Within ωB97M-V/SMD//B3LYP-D4 with 12 explicit outer waters, [La(C6H4O2)(H2O)6]+ in aqueous media (dodecahedral, singlet, ligand bound by 2 phenolic O; ligand, in any protonation state: catecholate) is found to have a total charge on the outer waters from IAO population analysis of 0.12 e. an isolated pair of neutral O and Cl atoms (lowest electronic state found, head-on collision, by centre-of-mass energy) was studied in scalar-relativistic Hartree-Fock (remark: not checked against measurements), where its distance of closest approach at 1 eV equals 1.341 Å, its distance of closest approach at 3 eV equals 1.244 Å, its distance of closest approach at 10 eV equals 1.096 Å, its distance of closest approach at 30 eV equals 0.936 Å, its distance of closest approach at 100 eV equals 0.743 Å and its distance of closest approach at 300 eV equals 0.545 Å. Within PBE0-D3(BJ)//ωB97X-D3(BJ), the gas-phase dissociative ionization e⁻ + Ta(NtBu)(NH2)2 → Ta(NH2)2⁺ + NtBu + 2 e⁻ (remark: not checked against measurements; a ground state's spin is unsure) is found to have a thermochemical threshold at 0 K of 12.22 eV. Within rev-vdW-DF2, the reaction CCHCHCCHC* → CHCCHCHC* + C* on Rh(111) precovered with 3.0 I per nm² (1.01 nm² cell) (remark: this method missed its lab check on clean surfaces' barriers) is found to have an activation barrier relative to the adsorbed reactant of 1.34 eV, a reverse barrier height, Eb,rev, from products at infinite separation on the surface of 1.34 eV and an ETS(covered) − ETS(clean), both relative to the gas phase of 0.51 eV.